Calculated properties

1. lithium indium titanium oxide (LiInTi2O6) (space group R3): PBE+U calculated band gap 3.7 eV
2. ordered SrHf0.5Ti0.5O3 (space group Amm2), -0.8% biaxial strain in the (001) plane: DFT-PBEsol strain-induced change in total energy 1.856 meV per atom, mean biaxial stress (tension positive) -2.682 GPa
3. BiBrCl5Cs2In (space group I4mm): HSE06@PBE calculated band gap 1.9 eV
4. ordered Hg0.5Zn0.5O (space group P3m1): rev-vdW-DF2 calculated band gap 0.0 eV